Calculated properties

NbCo4Al [F-43m], Ge substituting for Al, 1 in 4 by PBEsol → DOS within ~0.4 eV of EF 1.272 states/eV per atom, total spin magnetic moment of the cell 0.001 Bohr magnetons, maximum site-projected spin moment 0.000 Bohr magnetons